Crystal  Space group  System  Method  Remark  Lowest optical phonon at the zone centre (negative if imaginary) [cm⁻¹]
cubic LaAlO3  Pm-3m  -  PBE  -  153.7
Mg2Pb intermetallic  P-3m1  -  EAM (force field)  doubtful: it relaxed to a cell whose proportions differ from the given one's by over 8%  62.31
GaBP2  R3m  -  PET-OMat-S+D3(BJ) (machine-learned potential)  -  120.7
vanadium tantalum niobium oxide VTaNbO6  C2/m  -  SevenNet-0 (machine-learned potential)  -  -28.19
magnesium zinc oxide MgZnO2  Cm  at p = 12 GPa  PBEsol  -  99.34
Ruddlesden-Popper Sr2TiO4  I4/mmm  -0.75% equibiaxial strain in (100)  r²SCAN  -  120.1
cesium lead tin chloride Cs2PbSnCl6  P4/mmm  -  PBE  -  -51.88
In4S3Se3  R32  -2.4% equibiaxial strain in (10-10)  PET-MAD-S 1.6 (machine-learned potential)  -  53.22
yttrium indium nitride Y2InN3  P-3m1  -  PET-MAD-S 1.6 (machine-learned potential)  -  67.24
mercury sulfide HgS  P63mc  +2.25% biaxial strain parallel to (0001), zero out-of-plane strain  PBEsol  -  22.87
tin silicide SnSi7  R3  -  LDA  -  99.95
Sb2AlNP2  P3m1  -  PBE  -  26.54